We ran r²SCAN on a two-dimensional (2D) nanosheet of palladium ditelluride (+2% biaxial strain in its plane) and found that its E_vac − E_CBM is 4.05 eV.
When B2 WMo (-4.5% uniaxial strain along [111], other dimensions held) is calculated with GGA-PBEsol, the average distance from each atom to its closest neighbor is 2.600 Å, the shortest bond length from Mo to its first coordination sphere is 2.600 Å and the maximum distance from Mo to its first-shell neighbors is 2.709 Å.
We ran PET-MAD-S 1.6 (machine-learned potential) on rhombohedral Ga₂Al₃N₂As₃ (space group No. 160) and found that its elastic stiffness coefficient c44 is 46.60 GPa.
We ran PBE0@PBE on trigonal WMoS₃Te (space group No. 156) (+1.5% biaxial strain in the (0001) plane) and found that its theoretical bandgap energy is 1.42 eV.
When monoclinic GaAlInP₃ (space group No. 8) is calculated with PET-OMAD-S+D3(BJ) (machine-learned potential), the volume is 21.3 Å³/atom.
When 2H-tungsten diselenide (+1.2% biaxial strain in the (0001) plane) is calculated with DFT-LDA, the strain energy is 4.158 meV per atom and the average in-plane normal stress (+ tensile, − compressive) is 2.824 GPa.
We ran GGA-PBE on tetragonal HfZr₂Ti₂N₅ (space group No. 139) (-2.4% biaxial strain in the (110) plane) and found that its density of states within about 0.2 eV of the Fermi energy is 0.401 states/eV per atom, its strain energy is 26.09 meV per atom and its average in-plane normal stress (+ tensile, − compressive) is -16.29 GPa.
When orthorhombic cesium europium chloride (space group No. 62) is calculated with PBE+U, the volume is 36.4 Å³/atom.